CHC adsorbed on Ir(111) with an I precoverage of 3.9 nm⁻², cell cross-section 1.03 nm^2; rev-vdW-DF2; shortest bond from adsorbate C to surface Ir 1.90 Å; C-C bond length within the adsorbate 1.37 Å; C-H bond length within the adsorbate 1.09 Å